VWS4 (P-6m2) by LDA => magnetic moment per atom 0.00 μB/atom
TiV2NbO8 (C2/m), +2.4% biaxial strain in the (010) plane, other dimensions held by PBE => magnetic moment per atom 0.25 μB/atom
NaMo2O4 (Fd-3m) by PBE (remark: not the ground state) => magnetic moment per atom 0.41 μB/atom
TaMn3Zn4 (Cmmm), +0.75% biaxial strain in the (100) plane by PBEsol => magnetic moment per atom 0.97 μB/atom
PdReSe4 (P3m1), at 0.5 GPa by rev-vdW-DF2 => magnetic moment per atom 0.16 μB/atom
K4MgMn3F12 (Im-3m) by PBE+U => magnetic moment per atom 0.25 μB/atom
Na3MnO3 (P2_1/c) by r2SCAN => magnetic moment per atom 0.00 μB/atom
CoPt2Ni (P3m1) by r2SCAN => magnetic moment per atom 0.85 μB/atom
Fe3Co2Ni (P4/mmm), -3.6% biaxial strain in the (001) plane, other dimensions held by r2SCAN => magnetic moment per atom 2.15 μB/atom
LiV2Bi3O8 (Cm) by r2SCAN => magnetic moment per atom 0.29 μB/atom
HfVO4 (Cmmm), +1.6% uniaxial strain along [100] by PBE => magnetic moment per atom 0.17 μB/atom
K2ReF4Cl2 (P4/mmm) by PBE => magnetic moment per atom 0.39 μB/atom